Computed values

Calculations on tetragonal Ti2TaSn (P42/mmc, no. 131) with TM (remark: doubtful: it includes the strain energy of another functional's geometry) yield a heat of formation of -0.3 eV/atom. Calculations on WCrPt6 (Pmm2) with PET-OMat-S (machine-learned potential) yield a heat of formation of -0.2 eV/atom. With AM05, we obtain for tetragonal MgY2Ag (P4/mmm, no. 123) (remark: doubtful: it includes the strain energy of another functional's geometry) a heat of formation of -0.2 eV/atom. With r2SCAN meta-GGA, we obtain for monoclinic SnAu2SbBi2 (Cm, no. 8) (remark: doubtful: it includes the strain energy of another functional's geometry) a heat of formation of 0.0 eV/atom. With SCAN, we obtain for monoclinic CaHgAs (C2/m, no. 12) (remark: doubtful: it includes the strain energy of another functional's geometry) a heat of formation of -0.8 eV/atom. Calculations on monoclinic Ca2Ag2ZnNi7 (Pm, no. 6) with r2SCAN meta-GGA yield a heat of formation of -0.1 eV/atom. Calculations on Ba5AuZn4 (P4/mmm) with GGA-PBEsol yield a heat of formation of -0.2 eV/atom. Calculations on trigonal Sn3Se2Te (P-3m1, no. 164) (relaxed from P-3m1) with PET-OMAD-S (machine-learned potential) (remark: doubtful: it includes the strain energy of another functional's geometry) yield a heat of formation of -0.4 eV/atom. Calculations on monoclinic Sn2Pb2HgSe5 (Cm, no. 8) with DFT-LDA (remark: doubtful: it includes the strain energy of another functional's geometry) yield a heat of formation of -0.5 eV/atom. Calculations on tetragonal HfCo4Ge3 (I4/mmm, no. 139) with HSE06 hybrid DFT (remark: doubtful: it relaxed to a cell whose proportions differ from the given one's by over 8%) yield a heat of formation of -0.2 eV/atom. Calculations on orthorhombic Ba2ScBiNb2O9 (Cmmm, no. 65) with MACE-MPA-0 (machine-learned potential) yield a heat of formation of -2.7 eV/atom. Calculations on rhombohedral Pb2Ge3 (R3m, no. 160) with PET-OMat-S (machine-learned potential) yield a heat of formation of 0.2 eV/atom. With GGA-PBEsol, we obtain for Nb2MoAl (P42/mmc) a heat of formation of -0.1 eV/atom. Calculations on trigonal ZrWSe2Te2 (P-3m1, no. 164) with HSE06 hybrid DFT (remark: doubtful: it includes the strain energy of another functional's geometry) yield a heat of formation of -0.5 eV/atom. With SevenNet-l3i5 (machine-learned potential), we obtain for rhombohedral Ru4GaGe3 (R3, no. 146) a heat of formation of -0.3 eV/atom. Calculations on U2Ru3Al (P63/mmc) with SevenNet-0 (machine-learned potential) (remark: doubtful: it relaxed to a cell whose proportions differ from the given one's by over 8%) yield a heat of formation of -0.4 eV/atom.